Within DFT (r2SCAN), Ta migration by the interstitial mechanism in theta-Al2O3 in C2/m (path: the lowest for long-range travel along one line, charge +2) (remark: a rival form or path lies close; not checked against measurements) is found to have a migration volume (positive if pressure raises the barrier) of 0.3 Å³. Within DFT (PBEsol), Ca interstitial migration in argutite (GeO2) (path: the lowest for long-range travel along one line, charge +2) (remark: a rival form or path lies close; not checked against measurements) is found to have a migration volume (positive if pressure raises the barrier) of 1.7 Å³, a slope of the migration barrier with tensile biaxial strain in the (001) plane of -233 meV/%, a slope of the migration barrier with tensile strain under uniaxial stress along [100] (minimum over orientations) of -110 meV/% and a slope of the migration barrier with tensile strain under uniaxial stress along [100] (maximum over orientations) of -6 meV/%. Cu interstitial migration in α-BeO (path: the lowest for long-range travel within one plane, charge 0) was studied in DFT (PBEsol) (remark: a rival form or path lies close; not checked against measurements), where its migration volume (positive if pressure raises the barrier) equals 1.3 Å³.